Simulation summary

With DFT-r2SCAN, we obtain for a Ga atom (bonded to 4 O; 3.76 Å from the defect) at an O vacancy holding one H (charge +1; as H on metal; the missing O was bonded to 1 In and 2 Ga; nearest metals Ga at 1.7 Å, Ga at 1.8 Å, In at 2.6 Å, Ga at 3.3 Å and In at 3.7 Å) in amorphous indium gallium oxide with an atomic In:Ga ratio of 1:5 (remark: such values missed their lab check; a learned potential made the glass) a quadrupole coupling C_Q of ⁷¹Ga of 15.9 MHz and a field-gradient asymmetry η of 0.79.
With DFT-r2SCAN, we obtain for a Ga dopant on an Al site neighboring a native N interstitial in wurtzite AlN (in its lowest form at each charge) (remark: not checked against measurements) a lowest principal value of the elastic dipole (positive if it expands the crystal) (charge +2, Fermi level at the valence band top) of 10.0 eV, a middle principal value of the elastic dipole (positive if it expands the crystal) (charge +2, Fermi level at the valence band top) of 11.6 eV and a highest principal value of the elastic dipole (positive if it expands the crystal) (charge +2, Fermi level at the valence band top) of 32.5 eV.
Calculations on randomly placed F atoms on Si sites in TiSi2 (space group #70) (11.9 per 100 lattice sites, or 18% of the Si sites) with DFT-PBEsol (remark: the lattice partly rebuilt itself on relaxing) yield a density of 4.00 g/cm³ and a volume change from the perfect crystal with as many sites (uncertain by 0.5 points or more) of 1.3 %.
Calculations on an ordered monolayer of the sulfonic acid C8H18O3S (R-SO3H → RSO3* + H*, R = octyl, H* on a surface anion) on clean RuO2(110) (3.4 molecules per nm², 2 per cell) with r2SCAN+rVV10 on rev-vdW-DF2 geometries (remark: not checked against measurements; r2SCAN+rVV10's magnetism here may be an artefact) yield a work function of the uncoated surface of 5.61 eV.